DFT results

WTiSi2 (space group Pmc21, #26) (-1.5% uniaxial strain along [010]) was studied in PET-OMat-S (machine-learned potential), where its energy relative to the unstrained structure equals 3.813 meV per atom and its σ_uniaxial (tensile > 0) equals -5.570 GPa.
In3P2As (space group P3m1, #156) (-1.5% biaxial strain in the (0001) plane, other dimensions held) was studied in r2SCAN, where its energy relative to the unstrained structure equals 6.220 meV per atom and its mean in-plane stress (negative in compression) equals -2.549 GPa.
Within PBEsol, ordered Hf0.5Zr0.25Ti0.25O2 (space group C222, #21) (+1.6% uniaxial strain along [001]) is found to have an energy relative to the unstrained structure of 1.354 meV per atom and a σ_uniaxial (tensile > 0) of 2.123 GPa.
ordered Rb0.5K0.5Br0.5I0.5 (space group P4/mmm, #123) (+1.2% biaxial strain in the (001) plane) was studied in PET-OMAD-S (machine-learned potential), where its energy relative to the unstrained structure equals 1.162 meV per atom and its mean in-plane stress (negative in compression) equals 0.358 GPa.
Within GFN1-xTB (tight binding), a sheet of WZrS4 (-1% uniaxial strain in its plane, at right angles to a shortest lattice vector) is found to have an energy relative to the unstrained structure of 0.840 meV per atom and a 2D uniaxial stress σ (positive in tension) of -0.591 N/m.
Within optB88-vdW, alpha-SnO (space group P4/nmm) (+1.2% biaxial strain in the (001) plane) is found to have an energy relative to the unstrained structure of 2.337 meV per atom and a mean in-plane stress (negative in compression) of 1.651 GPa.
HfSe2 (space group P21/c, #14) (-1% biaxial strain in the (100) plane) was studied in r2SCAN, where its energy relative to the unstrained structure equals 2.376 meV per atom and its mean in-plane stress (negative in compression) equals -1.641 GPa.
Fe6Co6PtNi (space group P4mm, #99) (+1.5% uniaxial strain along [100]) was studied in EAM (force field), where its energy relative to the unstrained structure equals 0.581 meV per atom and its σ_uniaxial (tensile > 0) equals 1.065 GPa.
Within rigid-ion Morse (force field), ordered Mg0.125Zn0.875O (space group Cm, #8) (+3% uniaxial strain along [100], other dimensions held) is found to have an energy relative to the unstrained structure of 5.730 meV per atom and a σ_uniaxial (tensile > 0) of 5.247 GPa.
Within rigid-ion Morse (force field), theta-Al2O3 (+3% biaxial strain in the (001) plane, other dimensions held) is found to have an energy relative to the unstrained structure of 22.83 meV per atom and a mean in-plane stress (negative in compression) of 13.00 GPa.
Within SevenNet-l3i5 (machine-learned potential), Co3Ni2Si10 (space group Immm, #71) (-1.5% biaxial strain in the (001) plane) is found to have an energy relative to the unstrained structure of 3.978 meV per atom and a mean in-plane stress (negative in compression) of -3.398 GPa.
Within PET-OMat-S (machine-learned potential), a sheet of ordered In0.5Ga0.5S0.25Se0.75 (+4.8% biaxial strain in its plane) is found to have an energy relative to the unstrained structure of 32.11 meV per atom and an average in-plane stress σ2D (+ tensile, − compressive) of 2.908 N/m.